Computed values

With HISS+SOC, we obtain for an atomically thin sheet of AsSe2 (C2/m, monoclinic) (1 layer thick) a calculated band gap E_g of 1.65 eV.
Calculations on S_{Cl} (site 3 of 3) in a sheet of VNICl3 (5.56% S-doped) with HSE06 (remark: doubtful) yield an E_vac − E_CBM of 5.83 eV.
Calculations on the (100) surface plane of CeRu2P2 (I4/mmm, tetragonal) (8.0 Å thick) with r2SCAN yield a density of electronic states g(E) within roughly 0.2 eV on either side of the Fermi level of 0.956 states/eV per atom.
With PBEsol+SOC, we obtain for the (11-20) surface of RbNiInCl6 (P312) (6.3 Å film) (remark: doubtful: it includes the strain energy of another functional's geometry) a surface energy of 0.18 J/m².
Calculations on neutral Va_{Rb} (site 1 of 2) in Rb4Zn2PbSn (Amm2, orthorhombic) (relative to the pure elements, supercell of 32 atoms) with PBEsol yield a formation energy E_f of 1.01 eV.
Calculations on the (010) surface of Mg8Ag2In (Imm2) (7.1 Å film) with v2-sregTM yield a work function of 3.67 eV.
Calculations on Ta2Nb2Pt5 (Immm) with PET-OMat-S (machine-learned potential) yield a Hill shear modulus of 64.35 GPa, an aggregate Young's modulus Y (VRH) of 175.8 GPa, an ω_max(Γ) of the simulation cell of 217.5 cm^-1, an E_mix (ref. Ta4Pt5 and Nb4Pt5, both I4/mmm) of 0.019 meV/atom, a Poisson's ratio (Hill) of 0.366 and an isotropic aggregate V_P of 4.245 km s⁻¹.
With rSCAN, we obtain for SnPt3S4Se4 (P-3m1, trigonal) a calculated largest spacing between adjacent energy levels near the Fermi level of 0.554 eV and a calculated E_gap (HOMO-LUMO) of 0.554 eV.
Calculations on the (111) surface plane of K2NiF6 (Fm-3m, cubic) (14.0 Å thick) with v2-sregTM yield an E_vac − E_CBM of 5.51 eV.
With r2SCAN, we obtain for RbIBr2 (C2/m) a mass density of 4.044 g cm⁻³, an average nearest-neighbor distance of 2.970 angstrom and an average nearest-neighbor distance around Rb (CN = 8) of 3.740 angstrom. Experiment gives RbIBr2 (orthorhombic, Pnma) a density of 3.84 g/cm³.
With MGGAC, we obtain for neutral Ti_{La} in LaTi2Rh2 (I4/mmm, tetragonal) (supercell size: 25 atoms) (remark: doubtful: a missing or small moment may come from starting with too little spin, or none) a density of electronic states g(E) within roughly 0.4 eV on either side of the Fermi level of 0.952 states/eV per atom.
Calculations on neutral Va_{Sr} (16-fold site) in Sr3Zn2Al7 (C2/m, monoclinic) (supercell size: 36 atoms) with PBEsol yield a density of electronic states g(E) within roughly 0.4 eV on either side of the Fermi level of 0.386 states/eV per atom.